* NdOSbZn (space group #129), element: Zn: r²SCAN, harmonic 1D u_rms(Zn) at 298 K (r2SCAN) 0.126 Å
* spinel In2O4Zn, element: Zn: r²SCAN, harmonic 1D u_rms(Zn) at 298 K (r2SCAN) 0.078 Å